Relaxed structures from a DFT study of interstitial N in SiC (F-43m)

They can include metastable forms and reference structures, such as a clean host or a free molecule. Learned potentials proposed many of the starting structures, and made any amorphous part.

A periodic cell (C108NSi108, charge -1), relaxed in HSE06:
217
Lattice="0 13.0701 0 -13.0701 0 0 0 0 13.0701" pbc="T T T"
Si -8.718 0.011 0.006
Si -0.001 0.003 0.002
Si -10.89 2.185 0
Si -2.174 2.178 -0.001
Si -8.711 4.36 -0.001
Si -4.357 4.357 0
Si -10.897 6.539 0.005
Si -6.541 6.542 0.006
Si -8.728 8.724 0.018
Si -4.359 8.72 0.006
Si -0.005 8.715 0.003
Si -10.899 10.899 0.008
Si -6.541 10.913 0.023
Si -2.179 10.891 0.001
Si -4.355 13.067 0.003
C -11.978 1.092 1.087
C -7.626 1.095 1.09
C -3.261 1.085 1.085
C -9.8 3.271 1.088
C -5.444 3.265 1.088
C -1.081 3.266 1.083
C -11.975 5.446 1.087
C -7.625 5.446 1.092
C -3.265 5.445 1.088
C -9.81 7.626 1.098
C -5.447 7.627 1.092
C -1.087 7.624 1.088
C -11.984 9.804 1.093
C -7.631 9.81 1.099
C -3.264 9.804 1.09
C -9.806 11.987 1.093
C -5.445 11.987 1.095
C -1.087 11.98 1.088
Si -10.892 0.004 2.181
Si -13.065 2.179 2.176
Si -8.713 2.183 2.179
Si -4.351 2.171 2.172
Si -10.885 4.36 2.181
Si -6.531 4.355 2.181
Si -2.169 4.355 2.173
Si -13.061 6.535 2.172
Si -8.713 6.537 2.184
Si -4.354 6.533 2.181
Si -10.895 8.715 2.185
Si -6.538 8.714 2.185
Si -2.176 8.712 2.176
Si -8.718 10.895 2.185
Si -4.357 10.892 2.176
Si -0.001 10.892 2.181
Si -6.536 13.064 2.171
Si -2.175 13.067 2.177
C -5.44 1.059 3.24
C -1.066 5.445 3.245
C -9.802 1.092 3.266
C -1.081 1.084 3.261
C -11.973 3.267 3.264
C -7.622 3.263 3.267
C -3.253 3.256 3.251
C -9.796 5.446 3.275
C -5.441 5.438 3.264
C -11.978 7.624 3.269
C -7.626 7.621 3.27
C -3.259 7.627 3.256
C -9.805 9.803 3.271
C -5.446 9.811 3.261
C -1.087 9.8 3.266
C -11.98 11.981 3.267
C -7.627 11.982 3.267
C -3.261 11.972 3.262
Si -6.527 2.134 4.318
Si -2.17 2.172 4.349
Si -4.335 4.349 4.348
Si -2.159 6.529 4.334
Si -4.358 8.71 4.344
Si -4.352 13.055 4.348
Si -10.887 2.181 4.356
Si -13.064 4.356 4.35
Si -8.699 4.362 4.37
Si -10.886 6.538 4.364
Si -6.52 6.533 4.362
Si -8.711 8.713 4.362
Si 0 8.711 4.358
Si -10.893 10.891 4.359
Si -6.538 10.889 4.358
Si -2.178 10.883 4.357
Si -13.067 13.067 4.356
Si -8.717 13.068 4.356
C -11.976 1.088 5.442
C -7.626 1.08 5.44
C -3.25 1.063 5.429
C -5.419 3.169 5.362
C -9.799 3.268 5.448
C -1.077 3.26 5.435
C -11.978 5.446 5.447
C -3.222 5.454 5.39
C -5.444 7.636 5.406
C -1.084 7.624 5.44
C -11.983 9.802 5.444
C -7.628 9.807 5.448
C -3.267 9.796 5.444
C -9.808 11.984 5.443
C -5.445 11.975 5.445
C -1.083 11.972 5.441
C -7.594 5.44 5.472
C -9.798 7.625 5.453
Si -10.895 0 6.535
Si -4.336 2.144 6.515
Si -13.065 2.175 6.531
Si -8.715 2.172 6.535
Si -6.489 4.233 6.452
Si -10.887 4.361 6.538
Si -2.181 4.355 6.514
Si -4.386 6.518 6.539
Si -0.005 6.533 6.534
Si -10.896 8.72 6.539
Si -6.546 8.696 6.548
Si -2.183 8.699 6.539
Si -8.721 10.896 6.536
Si -4.36 10.878 6.538
Si -0.002 10.888 6.536
Si -6.535 13.065 6.534
Si -2.169 13.056 6.531
Si -8.695 6.553 6.568
C -5.175 5.045 7.389
C -9.806 1.085 7.624
C -5.441 1.081 7.621
C -1.066 1.065 7.619
C -3.195 3.177 7.603
C -11.978 3.268 7.623
C -7.624 3.256 7.618
C -1.092 5.439 7.621
C -9.801 5.453 7.63
C -11.984 7.626 7.626
C -3.261 7.616 7.627
C -5.453 9.794 7.631
C -1.091 9.801 7.624
C -9.856 9.856 7.628
C -11.992 11.99 7.623
C -7.628 11.98 7.627
C -3.267 11.975 7.623
N -5.723 6.314 7.701
C -7.761 7.767 7.667
Si -8.716 0.001 8.716
Si -2.145 2.138 8.707
Si -10.887 2.183 8.713
Si -6.527 2.177 8.711
Si -4.266 4.235 8.705
Si -8.696 4.373 8.702
Si -0.004 4.356 8.71
Si -10.894 6.543 8.719
Si -2.192 6.528 8.702
Si -4.376 8.694 8.724
Si -0.008 8.712 8.716
Si -8.796 8.803 8.739
Si -10.92 10.918 8.72
Si -6.542 10.889 8.72
Si -2.182 10.886 8.716
Si -13.066 13.067 8.714
Si -4.354 13.065 8.714
Si -6.713 6.801 8.88
C -11.981 1.096 9.804
C -7.623 1.088 9.803
C -3.262 1.08 9.806
C -5.437 3.249 9.819
C -9.792 3.276 9.797
C -1.09 3.264 9.802
C -11.983 5.447 9.803
C -3.287 5.442 9.797
C -7.641 5.475 9.824
C -9.827 7.646 9.822
C -1.095 7.618 9.803
C -11.993 9.81 9.809
C -7.65 9.839 9.833
C -3.272 9.802 9.806
C -9.816 11.995 9.81
C -5.448 11.98 9.806
C -1.09 11.981 9.804
C -5.479 7.732 9.926
Si -10.897 0.012 10.897
Si -6.537 0 10.895
Si -8.709 2.184 10.888
Si -4.355 2.167 10.902
Si 0.001 2.183 10.892
Si -10.889 4.361 10.888
Si -6.524 4.371 10.883
Si -2.186 4.36 10.89
Si -4.382 6.547 10.893
Si -0.005 6.536 10.891
Si -8.739 6.554 10.918
Si -10.91 8.725 10.906
Si -2.184 8.712 10.89
Si -8.73 10.917 10.911
Si -4.357 10.895 10.898
Si -0.007 10.895 10.897
Si -2.177 13.067 10.895
Si -6.556 8.786 10.966
C -9.803 1.098 11.982
C -5.445 1.082 11.988
C -1.086 1.09 11.98
C -11.977 3.271 11.978
C -7.62 3.275 11.974
C -3.267 3.265 11.984
C -5.45 5.45 11.988
C -1.091 5.445 11.98
C -9.812 5.451 11.99
C -11.99 7.626 11.988
C -7.642 7.643 12.006
C -3.271 7.625 11.983
C -9.815 9.813 11.993
C -5.449 9.847 12.025
C -1.092 9.803 11.983
C -11.985 11.986 11.984
C -7.631 11.995 11.995
C -3.264 11.982 11.985
Si -6.534 2.181 13.068
Si -13.067 4.359 13.067
Si -2.18 6.537 13.069

A periodic cell (C108NSi108, net moment 1 μB), relaxed in HSE06:
217
Lattice="0 13.0701 0 -13.0701 0 0 0 0 13.0701" pbc="T T T"
Si -13.067 0.001 0.003
Si -8.719 0.003 0.002
Si -10.892 2.182 0
Si -6.535 2.178 0
Si -2.173 2.18 0.005
Si -0.001 4.358 -0.001
Si -8.718 8.712 0.003
Si -4.356 8.715 0.001
Si 0.001 8.709 0.001
Si -10.894 10.891 0.002
Si -6.538 10.9 0.014
Si -2.172 10.889 0.004
Si -4.353 13.062 0.015
C -11.981 1.093 1.089
C -7.629 1.092 1.086
C -3.262 1.092 1.092
C -9.803 3.273 1.086
C -5.446 3.268 1.089
C -1.089 3.273 1.092
C -11.981 5.446 1.089
C -7.622 5.446 1.089
C -3.269 5.446 1.09
C -9.803 7.62 1.091
C -5.446 7.624 1.089
C -1.089 7.62 1.088
C -11.981 9.799 1.089
C -7.629 9.8 1.09
C -3.262 9.8 1.088
C -9.807 11.981 1.089
C -5.446 11.98 1.089
C -1.085 11.981 1.09
Si -10.895 0.001 2.175
Si -2.173 0.003 2.176
Si -8.719 2.18 2.173
Si -4.356 2.178 2.179
Si 0 2.182 2.178
Si -10.891 4.358 2.179
Si -6.535 4.356 2.18
Si -2.183 4.358 2.183
Si -8.71 6.534 2.181
Si -4.357 6.536 2.18
Si -0.004 6.534 2.182
Si -10.893 8.709 2.177
Si -6.536 8.715 2.177
Si -2.173 8.712 2.175
Si -13.068 10.891 2.176
Si -8.719 10.889 2.175
Si -4.353 10.9 2.164
Si -6.539 13.062 2.163
C -5.444 1.061 3.24
C -5.448 9.83 3.241
C -9.808 1.091 3.262
C -1.087 1.093 3.265
C -11.984 3.273 3.267
C -7.626 3.26 3.263
C -3.271 3.273 3.276
C -9.798 5.444 3.272
C -5.447 5.446 3.272
C -1.101 5.449 3.279
C -11.979 7.62 3.267
C -7.623 7.621 3.274
C -3.268 7.631 3.265
C -9.806 9.8 3.264
C -1.084 9.801 3.263
C -11.981 11.981 3.263
C -7.633 11.982 3.254
C -3.26 11.979 3.256
Si -6.542 2.126 4.314
Si -4.351 8.764 4.315
Si -6.54 10.903 4.343
Si -2.167 10.9 4.346
Si -8.725 13.061 4.345
Si -4.352 13.059 4.343
Si -13.068 0.003 4.351
Si -10.897 2.18 4.351
Si -2.178 2.177 4.356
Si -8.71 4.353 4.36
Si -4.377 4.351 4.37
Si -0.005 4.358 4.361
Si -10.889 6.534 4.36
Si -6.52 6.541 4.367
Si -2.192 6.541 4.371
Si -13.067 8.712 4.352
Si -8.715 8.715 4.355
Si -10.895 10.889 4.351
C -11.984 1.092 5.441
C -7.637 1.067 5.433
C -3.256 1.066 5.434
C -5.445 3.17 5.38
C -9.806 3.26 5.444
C -1.098 3.273 5.449
C -11.981 5.446 5.447
C -9.796 7.621 5.447
C -1.087 7.631 5.446
C -5.446 7.717 5.382
C -11.98 9.8 5.441
C -7.638 9.827 5.432
C -3.255 9.823 5.433
C -9.816 11.982 5.437
C -5.446 11.981 5.438
C -1.077 11.979 5.438
C -7.598 5.43 5.472
C -3.319 5.467 5.498
Si -8.756 2.126 6.528
Si -4.345 2.137 6.523
Si 0 2.178 6.535
Si -6.614 4.142 6.456
Si -10.89 4.356 6.534
Si -0.002 6.536 6.536
Si -4.311 6.757 6.489
Si -10.893 8.715 6.534
Si -6.55 8.755 6.52
Si -2.137 8.764 6.529
Si -13.056 10.9 6.532
Si -8.727 10.903 6.53
Si -4.351 10.899 6.529
Si -10.907 13.062 6.531
Si -6.541 13.062 6.529
Si -2.165 13.059 6.531
Si -2.192 4.351 6.555
Si -8.703 6.541 6.55
C -9.83 1.061 7.626
C -5.446 1.072 7.624
C -1.061 1.061 7.623
C -7.69 3.17 7.624
C -3.202 3.17 7.624
C -11.981 3.268 7.624
C -5.446 4.826 7.624
C -9.798 5.446 7.623
C -1.094 5.446 7.625
N -5.446 6.207 7.624
C -11.981 7.624 7.624
C -7.688 7.717 7.624
C -3.203 7.717 7.625
C -9.829 9.83 7.622
C -5.446 9.817 7.624
C -1.062 9.83 7.627
C -11.981 11.98 7.624
C -7.632 11.981 7.624
C -3.26 11.981 7.624
Si -6.547 2.137 8.725
Si -2.136 2.126 8.72
Si -10.891 2.178 8.713
Si -8.7 4.351 8.693
Si -0.001 4.356 8.714
Si -10.89 6.536 8.713
Si -2.189 6.541 8.698
Si 0.001 8.715 8.714
Si -8.755 8.764 8.719
Si -4.342 8.755 8.728
Si -10.905 10.9 8.717
Si -6.54 10.899 8.719
Si -2.164 10.903 8.718
Si -13.055 13.062 8.717
Si -8.727 13.059 8.718
Si -4.351 13.062 8.719
Si -4.278 4.142 8.792
Si -6.581 6.757 8.759
C -11.978 1.092 9.808
C -7.636 1.066 9.814
C -3.254 1.067 9.816
C -9.793 3.273 9.799
C -1.085 3.26 9.804
C -11.98 5.446 9.801
C -3.293 5.43 9.777
C -7.572 5.467 9.751
C -9.805 7.631 9.802
C -1.095 7.621 9.801
C -11.982 9.8 9.808
C -7.637 9.823 9.815
C -3.254 9.827 9.816
C -9.814 11.979 9.81
C -5.446 11.981 9.81
C -1.076 11.982 9.811
C -5.446 3.17 9.868
C -5.445 7.717 9.867
Si -10.894 0.003 10.897
Si -4.35 2.126 10.934
Si -13.065 2.18 10.897
Si -8.713 2.177 10.892
Si -10.887 4.358 10.887
Si -6.515 4.351 10.878
Si -2.181 4.353 10.889
Si -8.699 6.541 10.878
Si -4.372 6.541 10.881
Si -0.003 6.534 10.889
Si -10.895 8.712 10.897
Si -2.176 8.715 10.894
Si -6.541 8.764 10.933
Si -13.066 10.889 10.898
Si -8.724 10.9 10.903
Si -4.352 10.903 10.906
Si -6.539 13.059 10.905
Si -2.166 13.061 10.904
C -9.805 1.093 11.983
C -5.447 1.061 12.009
C -1.083 1.091 11.987
C -11.977 3.273 11.981
C -7.621 3.273 11.972
C -3.266 3.26 11.985
C -9.791 5.449 11.969
C -5.445 5.446 11.976
C -1.093 5.444 11.977
C -11.982 7.62 11.981
C -7.624 7.631 11.983
C -3.269 7.621 11.975
C -9.807 9.801 11.986
C -5.443 9.83 12.008
C -1.085 9.8 11.985
C -11.98 11.981 11.985
C -7.632 11.979 11.993
C -3.259 11.982 11.994
Si -8.709 4.358 13.065
Si -4.356 4.356 13.069
Si -10.888 6.534 13.066
Si -6.534 6.536 13.068
Si -2.181 6.534 13.067

A periodic cell (C108NSi108, charge +1), relaxed in HSE06:
217
Lattice="0 13.0701 0 -13.0701 0 0 0 0 13.0701" pbc="T T T"
Si -13.067 0 0.001
Si -8.721 0.001 0.001
Si -10.894 2.181 -0.001
Si -6.537 2.174 0.004
Si -2.169 2.177 0.006
Si -8.714 4.357 -0.001
Si -4.355 4.355 0.003
Si -6.536 6.538 0.002
Si -2.178 6.536 0
Si -13.068 8.711 0
Si -8.721 8.715 0.003
Si -4.354 8.718 0.003
Si -10.895 10.891 0.001
Si -6.539 10.9 0.012
Si -2.171 10.89 0.002
Si -4.352 13.059 0.015
C -11.981 1.093 1.088
C -7.631 1.09 1.086
C -3.261 1.09 1.09
C -9.806 3.272 1.086
C -5.446 3.266 1.088
C -1.086 3.272 1.09
C -11.981 5.447 1.088
C -7.625 5.446 1.088
C -3.267 5.446 1.088
C -9.805 7.622 1.089
C -5.446 7.626 1.088
C -1.087 7.622 1.088
C -11.981 9.8 1.088
C -7.63 9.802 1.089
C -3.262 9.802 1.087
C -9.807 11.981 1.088
C -5.446 11.979 1.088
C -1.085 11.981 1.088
Si -10.895 0 2.175
Si -2.171 0.001 2.175
Si -13.068 2.181 2.177
Si -8.722 2.177 2.17
Si -4.354 2.174 2.173
Si -10.894 4.358 2.178
Si -6.537 4.355 2.173
Si -2.178 4.357 2.177
Si -8.714 6.536 2.176
Si -4.355 6.538 2.174
Si -0.001 6.536 2.181
Si -10.894 8.711 2.177
Si -6.538 8.718 2.173
Si -2.171 8.715 2.173
Si -13.067 10.891 2.175
Si -8.721 10.89 2.174
Si -4.353 10.9 2.164
Si -6.54 13.059 2.161
C -5.442 1.059 3.236
C -5.45 9.83 3.24
C -9.809 1.091 3.263
C -1.086 1.092 3.265
C -11.985 3.273 3.269
C -7.626 3.26 3.259
C -3.266 3.269 3.267
C -9.8 5.446 3.269
C -5.446 5.446 3.264
C -1.1 5.448 3.277
C -11.978 7.621 3.269
C -7.625 7.624 3.268
C -3.268 7.632 3.262
C -9.806 9.8 3.264
C -1.084 9.801 3.263
C -11.981 11.981 3.264
C -7.633 11.983 3.256
C -3.259 11.979 3.256
Si -6.543 2.119 4.299
Si -4.368 4.349 4.343
Si -8.716 4.351 4.347
Si -6.524 6.543 4.347
Si -4.35 8.768 4.309
Si -6.541 10.904 4.342
Si -2.167 10.9 4.345
Si -8.726 13.062 4.344
Si -4.352 13.057 4.341
Si -13.067 0.003 4.351
Si -10.897 2.18 4.351
Si -2.176 2.176 4.353
Si -0.004 4.359 4.36
Si -10.889 6.535 4.359
Si -2.188 6.545 4.359
Si -13.066 8.713 4.351
Si -8.716 8.716 4.353
Si -10.895 10.889 4.351
C -11.984 1.095 5.443
C -7.632 1.073 5.433
C -3.255 1.067 5.433
C -5.43 3.166 5.362
C -9.802 3.265 5.444
C -1.103 3.275 5.449
C -11.981 5.447 5.448
C -9.79 7.619 5.449
C -1.091 7.628 5.446
C -5.456 7.714 5.376
C -11.978 9.798 5.442
C -7.637 9.824 5.433
C -3.259 9.821 5.433
C -9.814 11.984 5.439
C -5.446 11.981 5.438
C -1.078 11.979 5.439
C -7.593 5.431 5.459
C -3.324 5.462 5.484
Si -6.616 4.127 6.389
Si -4.31 6.76 6.441
Si -8.746 2.136 6.523
Si -4.348 2.128 6.517
Si -0.001 2.181 6.534
Si -10.891 4.357 6.534
Si -2.189 4.359 6.548
Si -8.7 6.535 6.547
Si -0.002 6.536 6.534
Si -10.891 8.712 6.533
Si -6.547 8.761 6.519
Si -2.146 8.758 6.525
Si -13.058 10.897 6.531
Si -8.726 10.903 6.529
Si -4.351 10.902 6.528
Si -10.904 13.067 6.53
Si -6.541 13.06 6.528
Si -2.166 13.059 6.529
C -9.818 1.073 7.626
C -5.446 1.074 7.623
C -1.073 1.073 7.621
C -7.656 3.201 7.63
C -3.236 3.201 7.616
C -11.981 3.271 7.623
C -5.446 4.817 7.623
C -9.794 5.446 7.623
C -1.098 5.446 7.624
N -5.445 6.134 7.623
C -11.981 7.622 7.623
C -7.658 7.694 7.625
C -3.233 7.694 7.621
C -9.821 9.822 7.62
C -5.446 9.819 7.623
C -1.071 9.822 7.626
C -11.981 11.983 7.623
C -7.631 11.981 7.623
C -3.26 11.981 7.623
Si -6.544 2.128 8.729
Si -2.146 2.136 8.723
Si -10.891 2.181 8.713
Si -8.702 4.359 8.698
Si -0.001 4.357 8.713
Si -10.89 6.536 8.712
Si -2.192 6.535 8.699
Si -0.001 8.712 8.713
Si -8.746 8.758 8.721
Si -4.345 8.761 8.727
Si -10.904 10.897 8.715
Si -6.541 10.902 8.718
Si -2.165 10.903 8.717
Si -13.058 13.067 8.716
Si -8.726 13.059 8.717
Si -4.351 13.06 8.719
Si -6.582 6.76 8.805
Si -4.276 4.127 8.857
C -11.977 1.095 9.804
C -7.636 1.067 9.813
C -3.259 1.073 9.814
C -9.789 3.275 9.797
C -1.09 3.265 9.802
C -11.981 5.447 9.798
C -3.299 5.431 9.787
C -7.568 5.462 9.762
C -9.801 7.628 9.8
C -1.101 7.619 9.797
C -11.983 9.798 9.804
C -7.633 9.821 9.813
C -3.255 9.824 9.813
C -9.814 11.979 9.807
C -5.446 11.981 9.809
C -1.078 11.984 9.807
C -5.462 3.166 9.884
C -5.436 7.714 9.87
Si -10.895 0.003 10.895
Si -4.348 2.119 10.947
Si -13.065 2.18 10.895
Si -8.715 2.176 10.893
Si -6.524 4.349 10.903
Si -10.887 4.359 10.886
Si -2.175 4.351 10.9
Si -8.704 6.545 10.887
Si -4.368 6.543 10.899
Si -0.003 6.535 10.887
Si -10.895 8.713 10.895
Si -2.176 8.716 10.893
Si -6.541 8.768 10.938
Si -13.066 10.889 10.895
Si -8.725 10.9 10.901
Si -4.351 10.904 10.904
Si -6.54 13.057 10.905
Si -2.166 13.062 10.902
C -9.806 1.092 11.981
C -5.45 1.059 12.01
C -1.083 1.091 11.984
C -11.977 3.273 11.978
C -7.626 3.269 11.979
C -3.266 3.26 11.987
C -9.792 5.448 11.969
C -5.445 5.446 11.983
C -1.092 5.446 11.977
C -11.983 7.621 11.978
C -7.623 7.632 11.984
C -3.267 7.623 11.979
C -9.808 9.801 11.983
C -5.441 9.829 12.006
C -1.086 9.8 11.982
C -11.981 11.981 11.982
C -7.632 11.979 11.99
C -3.259 11.983 11.99
Si -13.068 4.358 13.068
Si -10.89 6.536 13.066

A periodic cell (C108NSi108, charge +1), relaxed in HSE06:
217
Lattice="0 13.0701 0 -13.0701 0 0 0 0 13.0701" pbc="T T T"
Si -13.067 0.001 0.003
Si -8.717 0.003 0.002
Si -10.891 2.181 0.001
Si -2.174 2.18 0.004
Si 0 4.358 0.001
Si -8.717 8.713 0.003
Si 0.001 8.711 0.001
Si -10.893 10.892 0.002
Si -6.538 10.897 0.011
Si -2.174 10.89 0.003
Si -4.353 13.067 0.011
C -11.981 1.093 1.088
C -7.626 1.095 1.085
C -3.265 1.095 1.092
C -9.8 3.273 1.085
C -5.446 3.271 1.088
C -1.091 3.273 1.092
C -11.981 5.447 1.088
C -7.621 5.447 1.088
C -3.27 5.447 1.089
C -9.8 7.621 1.091
C -5.446 7.623 1.088
C -1.091 7.621 1.086
C -11.981 9.8 1.088
C -7.626 9.799 1.091
C -3.265 9.799 1.086
C -9.804 11.982 1.088
C -5.446 11.983 1.088
C -1.087 11.982 1.089
Si -10.894 0.001 2.174
Si -2.174 0.003 2.174
Si -8.718 2.18 2.172
Si -4.356 2.182 2.179
Si 0 2.181 2.175
Si -10.891 4.358 2.176
Si -6.535 4.358 2.178
Si -2.183 4.36 2.182
Si -8.709 6.535 2.181
Si -4.357 6.537 2.179
Si -0.003 6.536 2.179
Si -10.892 8.712 2.175
Si -6.535 8.713 2.178
Si -2.174 8.713 2.174
Si -13.068 10.892 2.174
Si -8.718 10.89 2.174
Si -4.354 10.897 2.165
Si -6.538 13.067 2.166
C -5.448 9.822 3.249
C -9.806 1.092 3.26
C -5.443 1.074 3.251
C -1.088 1.093 3.263
C -11.983 3.272 3.263
C -7.625 3.265 3.267
C -3.272 3.276 3.28
C -9.8 5.446 3.269
C -5.446 5.447 3.276
C -1.1 5.449 3.277
C -11.98 7.622 3.264
C -7.619 7.619 3.279
C -3.268 7.629 3.268
C -9.804 9.8 3.263
C -1.086 9.801 3.261
C -11.981 11.981 3.262
C -7.629 11.984 3.255
C -3.262 11.98 3.255
Si -13.068 0.002 4.348
Si -6.545 2.137 4.323
Si -10.899 2.177 4.347
Si -13.065 8.715 4.348
Si -4.348 8.758 4.324
Si -10.894 10.89 4.348
Si -6.54 10.903 4.343
Si -2.168 10.9 4.344
Si -8.724 13.063 4.343
Si -4.352 13.059 4.343
Si -2.175 2.177 4.354
Si -8.722 4.351 4.353
Si -4.37 4.36 4.367
Si 0 4.358 4.355
Si -10.892 6.536 4.355
Si -6.521 6.536 4.37
Si -2.182 6.546 4.365
Si -8.716 8.716 4.353
C -11.982 1.09 5.438
C -7.636 1.074 5.437
C -3.255 1.068 5.433
C -5.439 3.202 5.414
C -9.81 3.26 5.443
C -1.09 3.27 5.443
C -11.981 5.447 5.444
C -9.801 7.624 5.444
C -1.084 7.633 5.446
C -5.443 7.694 5.411
C -11.98 9.802 5.439
C -7.636 9.825 5.432
C -3.255 9.821 5.436
C -9.813 11.983 5.436
C -5.446 11.982 5.438
C -1.079 11.979 5.437
C -7.61 5.431 5.476
C -3.307 5.463 5.501
Si -8.769 2.119 6.526
Si -4.34 2.128 6.526
Si -13.065 2.174 6.532
Si -6.68 4.127 6.454
Si -2.166 4.35 6.546
Si -10.896 4.355 6.532
Si -13.066 6.538 6.533
Si -8.722 6.543 6.545
Si -4.263 6.76 6.488
Si -10.895 8.718 6.532
Si -6.55 8.761 6.522
Si -2.131 8.769 6.528
Si -13.056 10.9 6.53
Si -8.727 10.904 6.529
Si -4.351 10.902 6.529
Si -10.908 13.059 6.529
Si -6.541 13.06 6.528
Si -2.164 13.058 6.529
C -9.833 1.059 7.628
C -5.446 1.074 7.623
C -1.058 1.059 7.619
C -7.707 3.166 7.64
C -3.185 3.167 7.607
C -11.981 3.266 7.623
C -5.445 4.818 7.623
C -9.805 5.446 7.623
C -1.086 5.446 7.624
N -5.445 6.135 7.623
C -11.981 7.626 7.623
C -7.693 7.715 7.613
C -3.198 7.715 7.633
C -9.829 9.83 7.619
C -5.446 9.819 7.623
C -1.063 9.83 7.628
C -11.981 11.979 7.623
C -7.631 11.982 7.623
C -3.26 11.982 7.624
Si -6.552 2.128 8.721
Si -2.122 2.12 8.721
Si -10.896 2.174 8.715
Si -8.726 4.35 8.701
Si -13.065 4.355 8.715
Si -10.895 6.538 8.714
Si -2.17 6.543 8.702
Si -13.066 8.718 8.715
Si -8.76 8.769 8.719
Si -4.341 8.761 8.724
Si -10.905 10.9 8.717
Si -6.541 10.902 8.718
Si -2.165 10.904 8.718
Si -13.054 13.059 8.717
Si -8.728 13.058 8.717
Si -4.35 13.06 8.719
Si -4.211 4.127 8.793
Si -6.629 6.76 8.759
C -7.585 5.462 9.745
C -11.979 1.09 9.808
C -7.636 1.068 9.814
C -3.255 1.074 9.81
C -5.453 3.201 9.833
C -9.802 3.27 9.804
C -1.081 3.26 9.804
C -11.98 5.447 9.802
C -3.281 5.431 9.771
C -9.807 7.633 9.801
C -1.09 7.624 9.803
C -5.448 7.694 9.835
C -11.981 9.802 9.808
C -7.636 9.821 9.81
C -3.256 9.825 9.814
C -9.813 11.979 9.81
C -5.446 11.982 9.809
C -1.079 11.983 9.81
Si -10.893 0.002 10.898
Si -4.346 2.137 10.923
Si -13.063 2.177 10.9
Si -8.716 2.177 10.893
Si -10.891 4.358 10.891
Si -6.521 4.36 10.88
Si -2.169 4.351 10.894
Si -8.71 6.545 10.881
Si -4.37 6.536 10.877
Si 0.001 6.537 10.892
Si -10.896 8.715 10.898
Si -2.175 8.716 10.893
Si -6.543 8.758 10.923
Si -13.067 10.89 10.898
Si -8.723 10.9 10.903
Si -4.352 10.903 10.904
Si -6.539 13.059 10.903
Si -2.167 13.063 10.904
C -9.804 1.093 11.983
C -5.448 1.074 11.996
C -1.085 1.092 11.986
C -11.979 3.272 11.984
C -7.619 3.276 11.967
C -3.267 3.265 11.98
C -9.792 5.449 11.969
C -5.445 5.447 11.971
C -1.091 5.446 11.977
C -11.981 7.622 11.982
C -7.623 7.629 11.978
C -3.272 7.619 11.968
C -9.805 9.801 11.985
C -5.443 9.822 11.998
C -1.087 9.8 11.984
C -11.98 11.981 11.985
C -7.629 11.98 11.991
C -3.262 11.984 11.991
Si -6.535 2.182 13.068
Si -8.709 4.36 13.065
Si -4.356 4.358 13.068
Si -10.888 6.536 13.068
Si -6.534 6.537 13.068
Si -2.182 6.535 13.066
Si -4.356 8.713 13.068
